Computed values

* BaAl2HfO6 (R-3): HSE06+BSE reflectance at 589 nm 9.347 %, refractive index at 589 nm 1.881
* InAl2N2As (P3m1), on the lattice of GaAl2N2As: r2SCAN meta-GGA (remark: doubtful) reflectance at 589 nm 43.05 %, refractive index at 589 nm 1.647